Simulation summary

Formula & Space group & Case & Functional & Result \\
\hline
Sr3Y4O9 & R3 & - & SevenNet-l3i5 (machine-learned potential) & volume 16.5 A^3/atom \\
orthorhombic Sb2Se3 & Pnma & +2% uniaxial strain along [001] & rVV10 & strain energy Es 1.144 meV atom⁻¹; uniaxial stress (tension positive) 0.623 GPa \\
Sc2Si3 & Imm2 & - & rSCAN & volume 18.1 A^3/atom \\
Sc2SbAsSe6 & Pm & - & PET-OMat-S (machine-learned potential) & ΔEf -0.91 eV atom⁻¹ \\